PBEsol gives B2NP (space group Cm) a volume per atom of 8.6 A^3/atom. PET-OMAD-S (machine-learned potential) gives TiHfO4 (space group C2/m) a volume per atom of 12.6 A^3/atom.